Calculated properties

Mg4ZnSe5 [R3m], (11-20) surface, 6.2 Å film
functional: N12-SX
electron affinity χ: 2.82 eV

Mg₁₄InSn [#123], neutral Mg vacancy (VMg) (site 3 of 5), 32-atom supercell, elemental reference states
functional: GGA-PBEsol
E_f: 0.66 eV

(11-20)-oriented NiAuSnBi surface [#156], film thickness 4.2 Å
functional: GGA-PBEsol
surface formation energy: 0.73 J/m2

VSe2H [R3m]
functional: PET-OMAD-S+D3(BJ) (machine-learned potential)
formation energy: -0.58 eV atom⁻¹